crystal  symmetry  system  theory  remark  result
B6NP4As  P3m1, No. 156  at 5 GPa  PBEsol  -  calculated lowest direct bandgap 0.203 eV
SrAg2GeS3Se  P2, No. 3  -  vdW-DF3-opt2  doubtful: it includes the strain energy of another functional's geometry  heat of formation -0.80 eV per atom
ordered Sr0.5Ca0.5PdGa2Si  C2, No. 5  -  rev-vdW-DF2  -  mean density of states in a window of roughly ±0.2 eV centred on E_F 0.299 states/eV per atom
NbW2S5Se  P3m1, No. 156  -  HSE06  doubtful: it includes the strain energy of another functional's geometry  heat of formation -0.64 eV per atom
SrVAlS4  P4/nbm  -  r2SCAN  doubtful  reciprocal of the direction-averaged inverse hole effective mass 2.911 m_0
Hf4AgIn3  I4/mmm, No. 139  +2% biaxial strain in the (100) plane  mBEEF  -  calculated energy band gap 0.00 eV
AgBiF4  Pmn21, No. 31  -  LDA  -  calculated energy band gap 1.97 eV
V4WRu  P4/mmm, No. 123  -  AM05  -  mean density of states in a window of roughly ±0.2 eV centred on E_F 0.596 states/eV per atom